DFT results

HSE06 + Boltzmann transport with a constant mean free path run on AlTaNi2 in Fm-3m, no. 225, r2SCAN-optimized geometry (remark: the same calculation in r2SCAN missed its lab check; the lattice has imaginary phonons at 295 K in one or more functionals) finished: ordinary Hall effect (OHE) coefficient at 295 K (weak field, negative for electrons) = 3.21 ×10⁻¹⁰ m³/C
r2SCAN + Boltzmann transport with a constant relaxation time run on PtCaGe in Pnma, no. 62, after r2SCAN structural relaxation, unit cell with b < a < c (remark: this method missed its lab check on Hall coefficients for a constant mean free path; a component's sign depends on the scattering that is assumed) finished: initial slope dρ_H/dB of the ordinary Hall resistivity for B ∥ a at 295 K (negative if electron-like) = 5.71 ×10⁻¹⁰ m³/C, 295 K ordinary Hall coeff. (low field, B along b, − for electrons, + for holes) = -1.07 ×10⁻¹⁰ m³/C, RH (ordinary, B → 0, B ∥ c, T = 295 K, negative if electron-like) = 0.097 ×10⁻¹⁰ m³/C, direction-averaged initial slope dρ_H/dB of the ordinary Hall resistivity at 295 K (negative if electron-like) = 1.58 ×10⁻¹⁰ m³/C
HSE06 + Boltzmann transport with a constant mean free path run on Bi2Ni3Se2 in C2/m, no. 12, r2SCAN-relaxed structure, c < b < a (remark: the same calculation in r2SCAN missed its lab check) finished: direction-averaged initial slope dρ_H/dB of the ordinary Hall resistivity at 295 K (negative if electron-like) = 2.05 ×10⁻¹⁰ m³/C
HSE06 + Boltzmann transport with a constant mean free path run on SnCa in Cmcm, no. 63, relaxed using the r2SCAN functional, c the shortest axis and b the longest (remark: the same calculation in r2SCAN missed its lab check; a component's sign depends on the scattering that is assumed) finished: initial slope dρ_H/dB of the ordinary Hall resistivity for B ∥ a at 295 K (negative if electron-like) = -18.7 ×10⁻¹⁰ m³/C, 295 K ordinary Hall coeff. (low field, B along b, − for electrons, + for holes) = 0.316 ×10⁻¹⁰ m³/C, RH (ordinary, B → 0, B ∥ c, T = 295 K, negative if electron-like) = -4.21 ×10⁻¹⁰ m³/C, direction-averaged initial slope dρ_H/dB of the ordinary Hall resistivity at 295 K (negative if electron-like) = -7.53 ×10⁻¹⁰ m³/C
LAK + Boltzmann transport with a constant relaxation time run on AuCa in Cmcm, no. 63, r²SCAN meta-GGA geometry, axes labelled b, c, a from longest to shortest (remark: the same calculation in r2SCAN missed its lab check on Hall coefficients for a constant mean free path; a component's sign depends on the scattering that is assumed) finished: initial slope dρ_H/dB of the ordinary Hall resistivity for B ∥ a at 295 K (negative if electron-like) = -0.720 ×10⁻¹⁰ m³/C, 295 K ordinary Hall coeff. (low field, B along b, − for electrons, + for holes) = 0.242 ×10⁻¹⁰ m³/C, RH (ordinary, B → 0, B ∥ c, T = 295 K, negative if electron-like) = 0.384 ×10⁻¹⁰ m³/C, direction-averaged initial slope dρ_H/dB of the ordinary Hall resistivity at 295 K (negative if electron-like) = -0.031 ×10⁻¹⁰ m³/C
PBEsol + Boltzmann transport with a constant mean free path run on GaNiLu in Pnma, no. 62, after r2SCAN structural relaxation, unit cell with b < a < c (remark: the same calculation in r2SCAN missed its lab check; so anisotropic that a polycrystal's value can lie far from the mean) finished: initial slope dρ_H/dB of the ordinary Hall resistivity for B ∥ a at 295 K (negative if electron-like) = -1.93 ×10⁻¹⁰ m³/C, 295 K ordinary Hall coeff. (low field, B along b, − for electrons, + for holes) = -1.63 ×10⁻¹⁰ m³/C, RH (ordinary, B → 0, B ∥ c, T = 295 K, negative if electron-like) = -0.601 ×10⁻¹⁰ m³/C, direction-averaged initial slope dρ_H/dB of the ordinary Hall resistivity at 295 K (negative if electron-like) = -1.39 ×10⁻¹⁰ m³/C
HSE06 + Boltzmann transport with a constant mean free path run on AlB2-type NbB2 in P6/mmm, r2SCAN structure (remark: the same calculation in r2SCAN missed its lab check) finished: initial slope dρ_H/dB of the ordinary Hall resistivity for B ∥ a at 295 K (negative if electron-like) = -1.44 ×10⁻¹⁰ m³/C, RH (ordinary, B → 0, B ∥ c, T = 295 K, negative if electron-like) = -0.735 ×10⁻¹⁰ m³/C, direction-averaged initial slope dρ_H/dB of the ordinary Hall resistivity at 295 K (negative if electron-like) = -1.20 ×10⁻¹⁰ m³/C
r2SCAN + spin-orbit coupling + Boltzmann transport with a constant mean free path run on W2B in I4/mcm, no. 140, r2SCAN-optimized geometry (remark: the same calculation in r2SCAN missed its lab check; the lattice has imaginary phonons at 295 K in one or more functionals) finished: initial slope dρ_H/dB of the ordinary Hall resistivity for B ∥ a at 295 K (negative if electron-like) = -2.03 ×10⁻¹⁰ m³/C, RH (ordinary, B → 0, B ∥ c, T = 295 K, negative if electron-like) = -1.53 ×10⁻¹⁰ m³/C, direction-averaged initial slope dρ_H/dB of the ordinary Hall resistivity at 295 K (negative if electron-like) = -1.86 ×10⁻¹⁰ m³/C
PBEsol + Boltzmann transport with a constant relaxation time run on SnNi4Lu in F-43m, no. 216, r2SCAN-optimized geometry (remark: the same calculation in r2SCAN missed its lab check on Hall coefficients for a constant mean free path) finished: ordinary Hall effect (OHE) coefficient at 295 K (weak field, negative for electrons) = 1.32 ×10⁻¹⁰ m³/C
LAK + Boltzmann transport with a constant relaxation time run on ullmannite-type PdSbS, r2SCAN-optimized geometry (remark: the same calculation in r2SCAN missed its lab check on Hall coefficients for a constant mean free path; the mean Hall coefficient's sign depends on the scattering that is assumed) finished: ordinary Hall effect (OHE) coefficient at 295 K (weak field, negative for electrons) = -9.90 ×10⁻¹⁰ m³/C
r2SCAN + Boltzmann transport with a constant mean free path run on TaNi2Te3 in P21/m, r2SCAN structure, axes b < a < c (remark: this method missed its lab check; without dispersion, so weakly bound layers or chains may lie too far apart; the mean Hall coefficient's sign depends on the scattering that is assumed; so anisotropic that a polycrystal's value can lie far from the mean; numerically unsure, as it hardly conducts in one direction) finished: direction-averaged initial slope dρ_H/dB of the ordinary Hall resistivity at 295 K (negative if electron-like) = 11.7 ×10⁻¹⁰ m³/C
LAK + Boltzmann transport with a constant mean free path run on BeAu in P213, no. 198, r2SCAN-optimized geometry (remark: the same calculation in r2SCAN missed its lab check; the mean Hall coefficient's sign depends on the scattering that is assumed) finished: ordinary Hall effect (OHE) coefficient at 295 K (weak field, negative for electrons) = 4.13 ×10⁻¹⁰ m³/C
LAK + Boltzmann transport with a constant relaxation time run on V3B4 in Immm, no. 71, r²SCAN geometry, a < b < c setting (remark: the same calculation in r2SCAN missed its lab check on Hall coefficients for a constant mean free path) finished: initial slope dρ_H/dB of the ordinary Hall resistivity for B ∥ a at 295 K (negative if electron-like) = -3.69 ×10⁻¹⁰ m³/C, 295 K ordinary Hall coeff. (low field, B along b, − for electrons, + for holes) = -0.888 ×10⁻¹⁰ m³/C, RH (ordinary, B → 0, B ∥ c, T = 295 K, negative if electron-like) = -1.53 ×10⁻¹⁰ m³/C, direction-averaged initial slope dρ_H/dB of the ordinary Hall resistivity at 295 K (negative if electron-like) = -2.04 ×10⁻¹⁰ m³/C
LAK + Boltzmann transport with a constant relaxation time run on AlMgSi in Pnma, no. 62, after r2SCAN structural relaxation, unit cell with b < a < c (remark: the same calculation in r2SCAN missed its lab check on Hall coefficients for a constant mean free path; a component's sign depends on the scattering that is assumed; so anisotropic that a polycrystal's value can lie far from the mean) finished: initial slope dρ_H/dB of the ordinary Hall resistivity for B ∥ a at 295 K (negative if electron-like) = 0.093 ×10⁻¹⁰ m³/C, 295 K ordinary Hall coeff. (low field, B along b, − for electrons, + for holes) = 0.412 ×10⁻¹⁰ m³/C, RH (ordinary, B → 0, B ∥ c, T = 295 K, negative if electron-like) = 0.457 ×10⁻¹⁰ m³/C, direction-averaged initial slope dρ_H/dB of the ordinary Hall resistivity at 295 K (negative if electron-like) = 0.321 ×10⁻¹⁰ m³/C
PBEsol + Boltzmann transport with electron-phonon scattering run on B2 MgTl in Pm-3m (remark: the same calculation in r2SCAN missed its lab check on Hall coefficients for a constant mean free path; may not be converged) finished: ordinary Hall effect (OHE) coefficient at 295 K (weak field, negative for electrons) = -0.079 ×10⁻¹⁰ m³/C, μ_Hall (T = 295 K, e-ph scattering only) = 0.87 cm²/(V s)
r2SCAN + Boltzmann transport with a constant relaxation time run on Cu4Bi7S12 in C2/m, no. 12, structure optimized with r2SCAN, axes chosen so that a > c > b (remark: this method missed its lab check on Hall coefficients for a constant mean free path; a component's sign depends on the scattering that is assumed; so anisotropic that a polycrystal's value can lie far from the mean) finished: direction-averaged initial slope dρ_H/dB of the ordinary Hall resistivity at 295 K (negative if electron-like) = -58.8 ×10⁻¹⁰ m³/C